PtCu6Zn [P-6m2], Au substituting for Cu (site 1 of 2), 1 in 18 by DFT-PBEsol => density of states within about 0.4 eV of the Fermi level 0.346 states/eV per atom
Pd3Se2 [R3], bromine replacing selenium, 1 in 14 by hybrid DFT (HSE06) => substitution energy 1.01 eV
Nb3MoNi2Cu2 [P4mm] by HISS => computed band gap 0.00 eV
MnRuNiAl [F-43m], (110) surface, 4.1 Å film by DFT (r2SCAN) => density of states within about 0.2 eV of the Fermi level 0.681 states/eV per atom, spin polarisation near the Fermi level 5.48 %, largest spin moment on one atom 3.840 μB